Computed values

When zinc-blende AlP is calculated with PW91, the mean atomic volume is 21.2 Å3/atom.
When Ca2MoFeSi2 (space group P-4m2) (at 6 GPa) is calculated with PBEsol, the magnetization M is 0.38 Bohr magnetons per atom.
We ran PBEsol on Mg2SmNd (space group Fm-3m) (on the lattice of Li2SmNd) and found that its magnetization M is 2.56 Bohr magnetons per atom.
When V2GaN (space group P63/mmc) (+2% uniaxial strain along [0001]) is calculated with PBEsol, the theoretical band gap E_g is 0.00 eV.
We ran MS2 on AgNaBeF4 (silver sodium beryllium fluoride) (space group #173) and found that its theoretical smallest valence-to-conduction band gap at the same k-point is 2.694 eV.
We ran PET-OMat-S (machine-learned potential) on Ti2MnSn intermetallic (space group #225) and found that its ΔH_f is -0.14 eV per atom.
When WRu2 intermetallic (space group #227) is calculated with PBEsol, the electronic density of states near the Fermi level (within about 0.2 eV) is 1.306 states/eV per atom.
We ran PET-MAD-S 1.6+D3(BJ) (machine-learned potential) on ordered W0.5Mo0.5S0.75Te1.25 (space group #6) (+1.5% uniaxial strain parallel to [100]) and found that its mean atomic volume is 23.3 Å3/atom.